First-principles data

α-quartz SiO2 in P3221, Hf on Si's site next to S on O's site; HSE; complex binding energy (isolated defects minus complex) for Fermi energy at mid-gap 0.12 eV; complex binding energy (isolated defects minus complex) for neutral pair from neutral constituents 0.12 eV
barium hexatitanate in P-1, (100) surface, terminated by O over O and TiO, from the bulk band edges; r²SCAN; EA 4.28 eV
wurtzite GaN in P63mc, F on N's site next to Li on Ga's site; HSE; net spin magnetic moment ms at defect charge +1 1 Bohr magnetons; net spin magnetic moment ms at defect charge 0 0 Bohr magnetons
Ag3Ga2AlSe6 in I-4, (Al_Ga + Ga_Al) defect complex, charge: 0; r²SCAN; total energy change on exchanging the positions of two nearby atoms -0.02 eV
CsSi(P2O7)F in P2_1, (100) surface, terminated by O over F, O and Si; r²SCAN; calculated surface band gap 4.68 eV
In2MoO4(TeO3)2 in P21/c, O vacancy, site 4e at 0.39 0.58 1.0, in the growth that favours it most; r2SCAN+rVV10 with HSE06 band edges (remark: further charges may be stable); E_form (EF at midgap) 0.92 eV
CaAl0.25V1.75O4 in P2_1/c, random mixed crystal; r2SCAN+U; mixing energy 4.8 meV per atom; mixing enthalpy interaction parameter 0.155 eV per shared site; mass per unit volume 4.54 g/cc; relative volume of mixing ΔV_mix/V_Vegard 0.1 %
ZnWN2 in P6_3/mmc, N_W; r2SCAN with HSE06 band edges; 0–0 transition energy for electron capture starting from charge state -2 0.51 eV; reorganisation energy λ for electron capture by a centre of charge -2 0.26 eV; average phonon energy for electron capture in charge state -2 54 meV; lower bound on the electron–phonon coupling strength (Huang–Rhys S) for electron capture at defect charge -2 4.7; classical CC-diagram barrier to nonradiative electron trapping by a defect of charge -2 0.06 eV
orthorhombic MnFeP in Pnma, (100) surface, ending in Mn over Fe; r²SCAN; azimuthally averaged tensile surface stress -1.8 N/m
Mn3Al5 in I4/mmm, (001) surface, ending in MnAl over 2 Al; r²SCAN; WF 4.29 eV
HgBeTe2 in I-42d, (101) surface, ending in half a plane of Hg over Te, from the bulk band edges; HSE; valence band maximum below the vacuum level 5.49 eV
TiSnO4 in Cm, Sn_i; HSE; (4+/3+) CTL above the VBM 3.02 eV; (4+/3+) CTL below the CBM 0.65 eV
alpha-lanthanum(III) sulfide, H_i; HSE; (+/-) CTL above the VBM 1.48 eV; (+/-) CTL below the CBM 0.25 eV
ZnSn2O5 in Cmcm, H_i, at the allowed chemical potentials that minimize its formation energy; r2SCAN with HSE06 band edges; E_form (EF at midgap) -0.65 eV
ordered Sb2Se1.5S1.5 in P2_1/m, (103) surface, terminated by Se over S (out of SbS2), SbSe, 2 Sb, SbS (out of SbS2) and Se, from the bulk band edges; r2SCAN+rVV10; EA 4.39 eV
chalcopyrite AIS in I-42d, N_S; HSE; FWHM at 300 K of the luminescence from electron capture by a centre of charge 0 0.30 eV
strontium titanium oxide in R-3c, V_Sr; HSE (remark: By its imaginary polar vibration the perfect crystal would distort at 0 K, and these numbers are for the undistorted form); (2+/2-) CTL above the VBM 0.66 eV; (2+/2-) CTL below the CBM 2.75 eV
LiCa2C3H in P4/mbm, V_Ca, at the allowed chemical potentials that minimize its formation energy; r2SCAN with HSE06 band edges (remark: further charges may be stable); energy of formation for net charge -2 with the electron chemical potential at the VBM 3.03 eV
Bi2Se3 in C2/m, Sn on Bi's site, site 4i at 0.02 0 0.29; r2SCAN+rVV10 with HSE06 band edges (remark: further charges may be stable); luminescence band width at 300 K for capture of a hole by the defect with charge -1 0.26 eV
ordered Rb0.5Li0.5F in C2/c, (110) surface, terminated by Li over F, from the bulk band edges; r²SCAN; EA -0.07 eV
Ti6O in P-31c, neutral V_O, oxygen chemical potential at its upper limit; r²SCAN; energy of formation with atoms fixed at their unrelaxed positions 6.49 eV; Δμ_tot 0.0 Bohr magnetons
zinc tungsten oxide in C2/c, (010) surface, terminated by 2 O over Zn, from the bulk band edges; HSE; valence band maximum below the vacuum level 8.73 eV
C14H12CdN8S2 in P-1, (001) surface, terminated by H over N, from the bulk band edges; r2SCAN+rVV10; EA 3.78 eV
RhIn3 in P4_2/mnm, (100) surface, terminated by half a plane of In over RhIn2; r²SCAN; azimuthally averaged tensile surface stress 1.4 N/m